DFT results

r²SCAN+rVV10 predicts that Y4GeSbTe2 [P2/m] has an imaginary part of the interband dielectric function at 3 eV of 7.7 and an imaginary part of the interband dielectric function at 5 eV of 10.
r²SCAN shifted to the HSE06 gap predicts that the magnesium gallium sulfide MgGa2S4 [I-42m] has a refractive index at 589 nm (E ⊥ c) of 2.31 and a c-axis refractive index at 589 nm of 2.29.
r²SCAN predicts that intermetallic CaRhZn2Ga [Imm2] has an atomic volume of 18 Å3/atom.
r²SCAN predicts that MoNi6Cu [P4/mmm] has an absorption cross section per particle volume (C_abs/V) for a small sphere immersed in water, 400 to 700 nm of 9.5 μm²/μm³ and an absorption cross section per particle volume (C_abs/V) for a small sphere immersed in water, 700 to 1350 nm of 2.3 μm²/μm³.
r²SCAN gives the calcium ytterbium oxide Ca5YbO6 [C2/m] an atomic volume of 14 Å3/atom.
r²SCAN+rVV10 gives (NO2)BF4 [P21/c] a me* (DOS) of 25 m₀, a Nc at 300 K of 3.2e+21 cm^-3, a splitting between the lowest and second-lowest conduction bands of 0.00 eV, an effective mass (holes) of 44 m₀, a density-of-states mass md* for holes of 29 m₀ and an effective density of states in the valence band at 300 K of 3.9e+21 cm^-3.
HSE gives Sr3SiAs4 [Pnma] a calculated band gap of 1.7 eV.
r²SCAN+rVV10 predicts that ordered BaTe0.5Se2.5 [Cm] has a bulk modulus of 33 GPa.
r²SCAN predicts that the scandium sulfide Sc5S7 [C2/m] has a Sc 3d contribution to N(EF) in states per eV per Sc atom of 0.35 and a S 3p contribution to N(EF) in states per eV per S atom of 0.024.
r²SCAN predicts that ordered Zr0.5Ti1.5CSb [P3m1] has a stiffness coefficient c11 of 189 GPa, a stiffness coefficient c12 of 144 GPa, a stiffness coefficient c13 of 98.7 GPa, a stiffness coefficient c33 of 238 GPa, a stiffness coefficient c44 of 101 GPa and a stiffness coefficient c14 of -3.9 GPa.
r²SCAN predicts that the holmium chromium boride Ho3CrB7 [Cmcm] has an absorption cross section per particle volume (C_abs/V) for a small sphere immersed in water, 400 to 700 nm of 13 μm²/μm³ and an absorption cross section per particle volume (C_abs/V) for a small sphere immersed in water, 700 to 1350 nm of 5.9 μm²/μm³.
r²SCAN+rVV10 gives GeOCl2 [Pnna] an atomic volume of 25 Å3/atom.